Calculated properties

* trigonal Br$_{9}$Sb$_{2}$ [P$\bar{3}$m1]: r2SCAN+rVV10 L* 34, CIELAB a* 12, CIELAB yellow-blue coordinate b* -5, C* 13
* tetragonal La$_{2}$Mg$_{2}$NSb$_{2}$ [I4/mmm]: r²SCAN E$_{f}$ -1.2 eV/atom
* Hf3CoAl3Si2 [P-62m]: r²SCAN main component V$_{zz}$ of the EFG tensor at Hf -6.45 ×10²¹ V/m², Hf quadrupolar asymmetry parameter η$_{Q}$ 0.20, magnitude of e²qQ/h at the Hf site 526 MHz, highest zero-field quadrupole resonance frequency of the Hf nuclei 112 MHz, main component V$_{zz}$ of the EFG tensor at Co -0.87 ×10²¹ V/m², Co quadrupolar asymmetry parameter η$_{Q}$ 0.00
* monoclinic AmB$_{3}$Eu$_{4}$O$_{10}$ [Cm]: r²SCAN DOS(E$_{F}$) (with SOC) 0.94 per eV per atom
* tetragonal Ag$_{5}$F$_{8}$Sc [I$\bar{4}$]: r²SCAN density-of-states mass of conduction electrons 0.50 m₀, conduction band effective density of states N$_{c}$ at 300 K 8.8e+18 cm^-3, CB1–CB2 separation 3.48 eV, hole effective mass m$_{h}$* 4.8 m₀, hole DOS effective mass 9.3 m₀, effective density of states in the valence band at 300 K 7.1e+20 cm^-3
* cubic Al$_{7}$Pt$_{16}$Zr$_{6}$ [Fm$\bar{3}$m]: r²SCAN rigidity modulus 78.2 GPa, tensile modulus 207 GPa, Poisson's ratio σ 0.33, density 13.6 g/cc, modulus of hydrostatic compression 200 GPa, elastic anisotropy index Aᵁ 0.07
* orthorhombic LiSnY [Pnma]: HSE calculated band gap 0.0 eV
* CsBa2CoO4 [Cmcm]: r2SCAN+U hole effective mass along the a axis 2.2 m₀, m*$_{h}$,∥c 9.6 m₀, hole effective mass along b 45 m₀
* cubic CrIr$_{3}$ [Pm$\bar{3}$m]: r²SCAN total magnetic moment per atom 0.3 μ_B/atom
* YZrNi2 [Amm2]: r²SCAN spectral reflectance R(λ) at 450 nm 54 %, spectral reflectance R(λ) at 550 nm 55 %, spectral reflectance R(λ) at 633 nm 55 %, spectral reflectance R(λ) at 650 nm 56 %
* cubic GaMn$_{5}$Se$_{8}$ [F$\bar{4}$3m]: HSE calculated band gap 0.0 eV
* triclinic Co$_{5}$NiO$_{12}$ [P$\bar{1}$]: r2SCAN+U+rVV10 E above hull 193 meV atom⁻¹, density 5.12 g/cc